At the r²SCAN level, Zn3Se2Te in P3m1, no. 156 shows a lattice constant a of 4.110 angstrom and a length of lattice vector c of 20.23 angstrom.

At the HSE06+D3 level, C2N2H5Cl in Cmc21, no. 36 shows a lattice constant a of 5.043 angstrom, a lattice constant b of 9.064 angstrom, a length of lattice vector c of 9.758 angstrom, a crystal density of 1.378 g cm⁻³, a mean nearest-neighbour (NN) spacing of 1.183 angstrom and an average interlayer spacing of 4.879 angstrom.

At the HSE level, Ag substituting for Al in delafossite CuAlO2 in R-3m (1 in 16) shows a lattice constant a of 2.880 angstrom, a length of lattice vector c of 16.95 angstrom, a mean distance between the dopant and its 6 nearest neighbours of 2.120 angstrom and a volumetric strain based on volume per atom of 1.897 %.

According to r²SCAN, Al substituting for Sc (4-fold site) in Sc2ZnO4 in R3m (1 in 8) has a lattice constant a of 6.180 angstrom, a length of lattice vector c of 14.65 angstrom, a mean distance between the dopant and its 4 nearest neighbours of 1.833 angstrom and a volumetric strain based on volume per atom of -2.638 %.

At the GGA-PBEsol level, La substituting for Pr in PrO in Fm-3m (1 in 16) shows a lattice constant a of 4.924 angstrom, a mean distance between the dopant and its 6 nearest neighbours of 2.510 angstrom and a volumetric strain based on volume per atom of 0.778 %.

At the r²SCAN+D3(BJ) level, an In dopant on a Si site in SiTe2 in C2/c, no. 15 (substitution level 1/12) shows a lattice constant a of 11.46 angstrom, a lattice constant b of 6.801 angstrom, a length of lattice vector c of 6.501 angstrom, a mean distance between the dopant and its 4 nearest neighbours of 2.786 angstrom and a volumetric strain based on volume per atom of 0.135 %.

According to r²SCAN, Sn7Ti10 in P-31m, no. 162 has a lattice constant a of 8.197 angstrom and a length of lattice vector c of 5.580 angstrom.

According to r²SCAN+D3(BJ), Sn2VTiS8 in P2/m, no. 10 has a lattice constant a of 5.712 angstrom, a lattice constant b of 7.022 angstrom, a length of lattice vector c of 6.232 angstrom, a crystal density of 3.937 g cm⁻³, a mean nearest-neighbour (NN) spacing of 2.441 angstrom and an angle β between the conventional lattice vectors a and c of 90.73 °.

At the GGA-PBEsol level, In2LaKCl6 in R3, no. 146 shows a lattice constant a of 7.784 angstrom and a length of lattice vector c of 19.34 angstrom.

According to GGA-PBEsol, NpLi3O4 in Fmmm, no. 69 has a lattice constant a of 6.277 angstrom, a lattice constant b of 8.236 angstrom and a length of lattice vector c of 12.76 angstrom.

At the rVV10 level, WCl3Br in C2/m, no. 12 shows a lattice constant a of 12.03 angstrom, a lattice constant b of 6.694 angstrom and a length of lattice vector c of 8.056 angstrom.

According to r²SCAN, a two-dimensional structure of ScSeCl has a lattice constant a of 3.758 angstrom, a lattice constant b of 5.370 angstrom and a z_max − z_min of the atomic positions of 5.477 angstrom.